When the B_Ge defect in zinc-blende Si₀.₅Ge₀.₅ (space group F-43m, cubic) (an ordered alloy, charge -1, Td symmetry) is calculated with HSE06 at r2SCAN's lattice, the mean B–Si distance over 4 neighbors of the defect B atom in a 64-site cell with one k-point is 2.097 Å.